We ran r²SCAN + spin-orbit coupling on p-type carriers in ZrSnO$_4$ (space group I4$_1$/a) and found that its Seebeck coefficient at 300 K (doping 1e+18 per cm³) is 741 μV/K, its Seebeck coefficient at 300 K (doping 1e+19 per cm³) is 544 μV/K, its Seebeck coefficient at 300 K (doping 1e+20 per cm³) is 349 μV/K and its Seebeck coefficient at 300 K (doping 1e+21 per cm³) is 180 μV/K. When p-type carriers in cubic caesium lithium molybdate is calculated with r²SCAN + spin-orbit coupling, the Seebeck coefficient at 300 K (doping 1e+18 per cm³) is 814 μV/K, the Seebeck coefficient at 300 K (doping 1e+19 per cm³) is 616 μV/K, the Seebeck coefficient at 300 K (doping 1e+20 per cm³) is 418 μV/K and the Seebeck coefficient at 300 K (doping 1e+21 per cm³) is 219 μV/K.